First-principles data

* clean GaAs(111)B(2×2) slab, reaction Si2H6(g) → SiH3* + SiH3* (dissociative adsorption) at two atoms of one trimer (bare As and bare As), cell cross-section 1.66 nm² parallel to the surface: transition-state theory on HSE06-D3(BJ)//r2SCAN+rVV10 (remark: r2SCAN+rVV10 missed its lab check on barriers) log10 of the rate of crossing the barrier in s⁻¹ (from the gas at 1 Torr, per free site, 400 °C) -8.3, log10 of the rate of crossing the barrier in s⁻¹ (from the gas at 1 Torr, per free site, 550 °C) -6.3, log10 of the rate of crossing the barrier in s⁻¹ (from the gas at 1 Torr, per free site, 700 °C) -4.9, log10 of the rate constant of crossing the barrier in s⁻¹ (from the adsorbed state, 400 °C) -2.2, log10 of the rate constant of crossing the barrier in s⁻¹ (from the adsorbed state, 550 °C) 0.5, log10 of the rate constant of crossing the barrier in s⁻¹ (from the adsorbed state, 700 °C) 2.4
* Ga-Zn-O in the amorphous phase (Ga:Zn at. ratio 5:1), O atom (bonded to 1 Ga and 2 Zn; 2.90 Å from the defect) at an O vacancy holding two H (charge 0; as two H on metals; the missing O was bonded to 2 Ga and 1 Zn; nearest metals Ga at 1.7 Å, Ga at 1.9 Å, Zn at 2.0 Å, Ga at 3.0 Å and Ga at 3.2 Å): DFT (r2SCAN) (remark: such values missed their lab check; a learned potential made the glass) quadrupole coupling C_Q of ¹⁷O 5.21 MHz, field-gradient asymmetry η 0.46
* OsSi [Pm-3m], free-standing 2.97 nm thick (111) film, 35 atomic layers, both faces Si-terminated: RPBE on rescaled r2SCAN geometries (remark: not checked against measurements) excess energy over the bulk crystal (0 K, surplus atoms referred to diamond Si) 0.067 eV/atom, excess energy per nominal surface area (0 K, surplus atoms referred to diamond Si) 1.22 J/m²
* rhombohedral Sb₂Te₃, Co_Sb center: r2SCAN+rVV10 Bader charge of the Co atom (defect charge -1) 0.61 e, Bader charge of the Co atom (defect charge -2) 0.41 e
* P21/c HfO₂ with 12.5% of the cations replaced by Al and 6.25% by Mo, 0 GPa, Hf₂₆Al₄Mo₂O₆₄ quasirandom supercell, single configuration: r2SCAN+rVV10 mean Born effective charge of Al 3.39 e, mean Born effective charge of Hf 5.15 e, mean Born effective charge of Mo 5.98 e, mean Born effective charge of O -2.49 e
* amorphous In-Ga-Zn oxide (In:Ga:Zn = 1:2:1), O atom (bonded to 2 In, 1 Ga and 1 Zn; to 2 In and 2 Ga without the defect; 3.01 Å from the defect) at an O vacancy holding two H (charge +2; as one H on metal and a hydroxyl; the missing O was bonded to 1 In, 1 Ga and 1 Zn; nearest metals Zn at 1.9 Å, Ga at 2.1 Å, In at 2.9 Å, Ga at 3.3 Å and Ga at 3.3 Å): LAK on r2SCAN geometries (remark: such values missed their lab check; a learned potential made the glass) quadrupole coupling C_Q of ¹⁷O 2.97 MHz
* c-Si, Bi_Si–C_Si center, q = 0, S = 1/2, approximately C_3v symmetry: DD-PBE0 on HSE06 geometries net spin on all the Bi atoms 0.08 electrons, net spin on all the C atoms 0.26 electrons, net spin on all the Si atoms 0.66 electrons
* Y-doped wurtzite AlN with Y on 8.33% of cation sites, (0001) film, -3% biaxial strain, one Al₄₄Y₄N₄₈ SQS, lowest-barrier unconstrained switching path found, 48 f.u.: DFT (r2SCAN) (remark: not checked against measurements) switching barrier 71.3 meV per formula unit
* polar orthorhombic HfO₂ (space group Pca2_1) with 6.25% of the cations replaced by Y and 6.25% by Ta, biaxially strained (+2%) (001) film, single Hf₂₈Y₂Ta₂O₆₄ SQS, coherent polarization reversal through the tetragonal structure: DFT (LDA) (remark: not checked against measurements; the tetragonal structure is no minimum here, so the path may pass by others) energy of the reversed state relative to the start, with the dopants left in place -3.4 meV per formula unit, spontaneous polarization (half the charge switched along c) 50.1 μC/cm²
* Ru(0001)-(2×2) with 0.25 ML of O in hcp sites, Hf atom (bonded to O and 11 C, and to O of the surface) of intact adsorbed Hf(MeCp)2Me(OMe), adsorption density 0.57 nm⁻²: r2SCAN ΔSCF on r2SCAN+rVV10 geometries (remark: not checked against measurements; at best metastable, as a reacted form is lower; less sure for a transition metal in a compound) core-level Hf 4f7/2 binding-energy shift (relative to Hf bonded to O and 11 C in gaseous Hf(MeCp)2Me(OMe), after adding the adsorbate-free surface's work function) 0.27 eV, initial-state part of the Hf 4f7/2 shift (relative to Hf bonded to O and 11 C in gaseous Hf(MeCp)2Me(OMe), after adding the adsorbate-free surface's work function) 2.05 eV, final-state (screening) part of the Hf 4f7/2 shift (relative to Hf bonded to O and 11 C in gaseous Hf(MeCp)2Me(OMe), after adding the adsorbate-free surface's work function) -1.78 eV
* initially clean Al(111) with 7.3 F atoms added per nm², recoil ejection of AlF from the surface, AlF kicked as a unit along the outward surface normal, shared ligands included, bound by 7 Al-Al and 1 F-Al bonds, Al 4.69 Å below the topmost atom, 0.83 nm² supercell, T = 0 K, one 5.364 eV recoil trajectory: r2SCAN molecular dynamics rise of the AlF (at 12.7 fs) 0.59 Å, rise of the AlF (at 23.1 fs) 1.02 Å, rise of the AlF (at 37.01 fs) 1.53 Å, rise of the AlF (at 53.89 fs) 2.05 Å, rise of the AlF (at 74.13 fs) 2.56 Å, rise of the AlF (at 97.78 fs) 3.05 Å
* In-Zn-O in the amorphous phase (In:Zn at. ratio 1:2), O atom (bonded to 3 Zn; 1.67 Å from the defect) at interstitial H (charge -1; as a hydroxyl; nearest metals Zn at 2.2 Å, Zn at 2.5 Å, Zn at 2.6 Å, In at 2.8 Å and In at 2.9 Å): HSE06 on r2SCAN geometries (remark: such values missed their lab check; a learned potential made the glass; it may ionize in a larger cell; metals trap two of the electrons, and in HSE06 such forms are almost never as stable as charge +1) quadrupole coupling C_Q of ¹⁷O 4.59 MHz
* α-cristobalite SiO2(101) with 4.9 single silanols per nm², band of the Si-O stretch of OH bonded to Si (the higher in wavenumber of 2 such; one mode per cell) at the reacting site before the step Zn-O-H* + Hf(NMe2)4 → Zn-O-Hf(NMe2)3* + HNMe2 (earlier: ZnMe2 binds at O-H and loses Me as CH4, then H2O replaces the grafted group's Me with OH, releasing CH4), 1.6 nm² cell: r2SCAN+rVV10 (remark: such values missed their lab check in r2SCAN+rVV10) harmonic wavenumber 983 cm-1, harmonic wavenumber with D in place of H 978 cm-1
* ZB InAs, Znᵢ center, defect charge +2, carrier-phonon scattering not included: HSE06 (partly with r2SCAN force constants) + T-matrix and Boltzmann transport (remark: the same calculation in r2SCAN missed its lab check on dopants that give free carriers; the defect's scattering is probably a little low) lattice thermal conductivity at 300 K (1e17 defects/cm³) 27.2 W/(m K), lattice thermal conductivity at 300 K (1e18 defects/cm³) 26.9 W/(m K), lattice thermal conductivity at 300 K (1e19 defects/cm³) 24.5 W/(m K), lattice thermal conductivity at 300 K (1e20 defects/cm³) 16.4 W/(m K), lattice thermal conductivity at 300 K (1e21 defects/cm³) 7.87 W/(m K)
* ZnSe (F-43m) with Na on 6.25% of the Zn sites (1.4×10²¹ cm⁻³), periodic array of neutral dopants, at the undoped r2SCAN lattice, no spin-orbit coupling: TASK on r2SCAN geometries (remark: not checked against measurements) Fermi level below the valence band edge (undoped host with as many holes in rigid bands) 0.228 eV, density of states at the Fermi level (undoped host with as many holes in rigid bands) 9.3e+21 per eV per cm³
* reaction RhCp(CO)2* + O* → RhCp(CO)* + CO2* on Rh(100): optB88-vdW//rev-vdW-DF2 (remark: this method puts whole depositions too far uphill; an adsorbate's ring lies on the surface, and has nearly left its metal; a ligand is bound by another atom than usual) reaction energy (each species adsorbed separately) 0.32 eV
* ZnTe [F4̄3m], anti-phase boundary on the (112) plane, with a lateral rigid-body shift off the ideal structure, averaged over both inequivalent boundaries: LDA on r2SCAN geometries (remark: not checked against measurements; an electronic state is unsure) fault energy 1318 mJ/m²
* ZrSiO₄ with an amorphous structure, one Ne atom, at one cell's bottleneck, in a ring of 3 Zr, 2 Si and 5 O atoms, centred 1.99 Å from the nearest atom of the undisturbed glass, closest contact Ne to O 2.25 Å, at the transition state: r2SCAN+rVV10 (remark: a learned potential made the glass) Bader charge of Ne -0.05 e, largest displacement of an atom of the glass 0.48 Å, strain energy of the glass 0.43 eV
* P21/c ZrO₂ co-doped with 3.12% Y on the cation sublattice and 1.56% Cl on the anion sublattice, 0 GPa, Zr₃₁YO₆₃Cl quasirandom supercell, single configuration: DFT (r2SCAN) (remark: not checked against measurements) mean optical permittivity 4.87
* reaction Mo(N(CH3)2)4(g) + 2 CH3CH2I(g) → Mo(s) + HN(CH3)2(g) + 2 CH2CHI(g) + 2 C2H6(g) + 2 CH2NH(g) + NH3(g): r2SCAN+rVV10//rev-vdW-DF2 (remark: this method missed its lab check, putting depositions too far uphill) electronic reaction energy 2.48 eV, reaction free energy with each gas at 1 bar (200 °C) -1.54 eV, reaction free energy with each gas at 1 bar (300 °C) -2.32 eV, reaction free energy with each gas at 1 bar (400 °C) -3.07 eV
* In-Zn-O in the amorphous phase (In:Zn at. ratio 2:1), In atom (bonded to 5 O at 2.02 to 2.21 Å), quenched sample no. 6, free of defects: HSE06 on r2SCAN geometries (remark: such values missed their lab check, which had only other elements; a learned potential made the glass) quadrupole coupling C_Q of ¹¹⁵In 177 MHz
* α-Al₂O₃(0001) surface without adsorbates, band of the Al-N stretch of N bonded to Al and two C (mixed with the motion of the slab's own bonds; symmetric N-C stretch of CH3 bonded to N; one mode per cell) at the reacting site after the step SiMe2(NMe2)2 → SiMe2(NMe2)* + NMe2*, cell covering 1.4 square nanometres: r2SCAN+rVV10 (remark: such values missed their lab check in r2SCAN+rVV10; other bonds also changed, which the equation doesn't show; the product may have lower forms; less sure, as it couples to atoms that were held) harmonic wavenumber 653 cm-1, harmonic wavenumber with D in place of H 619 cm-1
* the aqueous cleavage of the Sn-O bond of Sn(OH)3-OSn(OH)3 (a cluster model of SnO2) by water, 6 further explicit waters, in pure water, hydrolysis: LC-ωPBE-D3(BJ)/SMD//B3LYP-D4 (remark: this method missed its lab check; the change with temperature is unreliable; a structure keeps a stray imaginary mode; the metal has fewer neighbors than in many solids, so may react far more easily than its film; the metal may hold too few waters; ωB97M-V's barriers on metals are below measured ones; forms with a further bridge, which can be much lower, were left out) log10 of the Eyring rate per bond in s⁻¹ (80 °C, in pure water) 4.2, log10 of the Eyring rate per bond in s⁻¹ (160 °C, in pure water) 5.6
* amorphous Ga2O3, O atom (bonded to 4 Ga at 1.92 to 2.29 Å), defect-free, quenched sample 7: HSE06 on r2SCAN geometries (remark: such values missed their lab check; a learned potential made the glass) quadrupole coupling C_Q of ¹⁷O 4.10 MHz
* a Ga dangling bond (backed by three N) with added Cl near the interface of SiO2 on the polar faces of Al0.25Ga0.75N, 0.5 Å into the Al0.25Ga0.75N from interface 1, the metal face, (0001), of Al0.25Ga0.75N against SiO2: DFT (r2SCAN) (remark: one site in one model; shallow levels aren't counted; a lower structure may be missing; the passivant also bonds to other atoms) stable charge across the gap of Al0.25Ga0.75N 0.00 e
* aqueous oxidation of the Ge-H bond of GeH2(GeH3)-H (a cluster model of germanium) by peracetic acid with HF, extra explicit H2O: 3, etchant: 1 M and preassociated, oxidation: single-step: r2SCAN-D4/SMD//B3LYP-D4 (remark: this method missed its lab check) Gibbs energy of the reactant complex relative to the separated reactants (25 °C) 25.8 kJ/mol, Gibbs energy of the transition state relative to the separated reactants (Ge-O forms, H-O forms, Ge-H breaks, O-O breaks and 2 H transfers, 25 °C) 69.5 kJ/mol, Gibbs energy of the product complex relative to the separated reactants (25 °C) -345.8 kJ/mol
* amorphous In-Ga oxide (In:Ga = 1:5), O atom (bonded to 3 Ga; 4.00 Å from the defect) at an O vacancy (charge 0; the missing O was bonded to 1 In and 2 Ga; nearest metals Ga at 1.6 Å, Ga at 2.1 Å, In at 2.2 Å, Ga at 3.0 Å and Ga at 3.3 Å): DFT (r2SCAN) (remark: such values missed their lab check; a learned potential made the glass) quadrupole coupling C_Q of ¹⁷O 6.18 MHz, field-gradient asymmetry η 0.10
* intermediate complex in the gas-phase protolytic reaction between Pt(CH₃O)F₅ and CH₃OH forming Pt(CH₃O)₂F₄ and HF, triplet, whose only reacting bonds are the old Pt-F and the new H-F: ωB97X-D3(BJ) Pt-F distance (bond that the reaction breaks) 2.11 Å, Pt-F Mayer bond order (bond that the reaction breaks) 0.35, H-O distance (bond that the reaction breaks) 6.28 Å, H-O Mayer bond order (bond that the reaction breaks) 0.00, Pt-O distance (bond that the reaction forms) 4.23 Å, Pt-O Mayer bond order (bond that the reaction forms) 0.00
* Ta₂C [P3̄m1], La diffusion by exchange with a vacancy, Ta-site substitutional–vacancy pair, vacancy also on the Ta site: optB86b-vdW on r2SCAN geometries (remark: not checked against measurements) solute-vacancy binding energy (positive if they attract) 2.74 eV
* amorphous HfO2 with 6.7 F per nm², surface F atom (bonded to Hf; accepting an H bond from Br; 1.5 Å below the adsorbate-free surface's top heavy atom) beside intact adsorbed HBr, coverage 0.84 per nm²: r2SCAN ΔSCF on r2SCAN+rVV10 geometries (remark: its lab check passed, but had no case like this; one small patch, and a learned potential made the glass; the surface is metastable, as it has a lower form; at best metastable, as a reacted form is lower; a bond of the surface opens) core-level F 1s binding energy (from the vacuum level of the adsorbate-free surface, calibrated to one measured line) 691.46 eV
* 3C-SiC [F4̄3m], B_Si–C_Si center, 3C polytype, charge +1, Cs symmetry, local vibrational mode: the 6th highest of 6, mostly of atoms other than the defect's C and B, in a phonon gap: DFT (r2SCAN) (remark: its lab check passed, but had no case like this; the structure may be metastable in r2SCAN) isotope shift of the harmonic wavenumber (¹⁰B in place of ¹¹B at the defect's B) 2.5 cm-1
* Ga-on-Si substitution near the Si₃N₄/polar Al₀.₂₅Ga₀.₇₅N interfaces, 1.9 Å on the a-Si₃N₄ side of interface 1, Al₀.₂₅Ga₀.₇₅N(0001) metal face, site bonded to 4 N atoms: TASK (remark: one site in one model; includes a wider rearrangement of the stack; involves a charge at which the stack's own anions bond to each other; the defect moves or rebonds away from this site; the same calculation in HSE06 missed its lab check) effective correlation energy U (charge 0) -0.45 eV